| compound | case | theory | remark | initial-state O 1s binding-energy shift (relative to its element's mean in the defect-free film) [eV] | initial-state O 1s binding-energy shift (relative to the same atom without the defect) [eV] |
|---|---|---|---|---|---|
| amorphous InGaZnO4 of low density (4.75 g/cm³) | O atom (bonded to 1 In and 3 Zn; 3.88 Å from the defect) at an O vacancy (charge +2; the missing O was bonded to 2 In and 2 Zn; nearest metals Zn at 1.9 Å, Zn at 2.3 Å, In at 2.3 Å, In at 3.0 Å and Zn at 3.3 Å) | DFT-r2SCAN | not checked against measurements; a learned potential made the glass; the structure isn't a minimum in HSE06; includes a lasting rearrangement of the glass; without the cell's charged background, about 0.2 eV higher per unit of positive charge; with the core hole its sign may differ | 0.37 | -0.03 |
| amorphous In-Ga-Zn oxide (In:Ga:Zn = 2:2:1) | O atom (bonded to 2 Ga and 1 Zn; 3.62 Å from the defect) at interstitial H (charge -1; as H on metal; nearest metals In at 1.7 Å, Ga at 2.5 Å, Ga at 2.6 Å, Ga at 3.3 Å and Ga at 3.3 Å) | DFT-r2SCAN | not checked against measurements; a learned potential made the glass; the structure isn't a minimum in HSE06; usually not the lowest form at this charge; without the cell's charged background, about 0.2 eV higher per unit of positive charge; with the core hole its sign may differ | 0.47 | 0.01 |
| a-In–Ga–Zn–O with cation ratio In:Ga:Zn = 1:2:1 | O atom (bonded to 1 In, 1 Ga and 1 Zn; 2.58 Å from the defect) at an O vacancy (charge 0; the missing O was bonded to 1 In and 2 Ga; nearest metals In at 1.6 Å, Ga at 1.7 Å, Ga at 2.9 Å, In at 3.1 Å and Zn at 3.4 Å) | DFT-r2SCAN | not checked against measurements; a learned potential made the glass; includes a lasting rearrangement of the glass; with the core hole its sign may differ | -0.12 | 0.16 |
| a-In–Ga–Zn–O with cation ratio In:Ga:Zn = 1:3:2 | O atom (bonded to 1 In and 2 Ga; 3.90 Å from the defect) at interstitial H (charge -1; as a hydroxyl; nearest metals Ga at 2.4 Å, Zn at 2.5 Å, Zn at 2.5 Å, Zn at 2.7 Å and Ga at 2.7 Å) | DFT-r2SCAN | not checked against measurements; a learned potential made the glass; metals trap two of the electrons, and in HSE06 such forms are almost never as stable as charge +1; includes a lasting rearrangement of the glass; without the cell's charged background, about 0.2 eV higher per unit of positive charge; with the core hole its sign may differ | -0.07 | 0.12 |
| amorphous InGaO_x (In/Ga = 1/1) | O atom (bonded to 3 In and 1 Ga; 2.70 Å from the defect) at interstitial H (charge +1; as a hydroxyl; nearest metals Ga at 2.4 Å, In at 2.6 Å, Ga at 2.9 Å, In at 3.0 Å and In at 3.2 Å) | DFT-r2SCAN | not checked against measurements; a learned potential made the glass; without the cell's charged background, about 0.2 eV higher per unit of positive charge; with the core hole its sign may differ | -0.04 | 0.15 |
| amorphous InGaO_x (In/Ga = 3/1) | O atom (of a hydroxyl; neighbours In at 2.25 Å (which has 6 O), Ga at 2.28 Å (5 O), In at 2.29 Å (4 O); H at 1.003 Å; 1.0 Å from the defect) at interstitial H (charge -1; as a hydroxyl; nearest metals In at 2.6 Å, In at 2.6 Å, In at 2.7 Å, Ga at 2.8 Å and Ga at 2.9 Å) | DFT-r2SCAN | not checked against measurements; a learned potential made the glass; it may ionize in a larger cell; metals trap two of the electrons, and in HSE06 such forms are almost never as stable as charge +1; without the cell's charged background, about 0.2 eV higher per unit of positive charge; with the core hole its sign may differ | 0.66 | 0.58 |